r2SCAN+SOC run on Sn₄SiGe₅ (Cm) finished: average DOS within approximately ±0.4 eV of the Fermi level = 0.061 states/eV per atom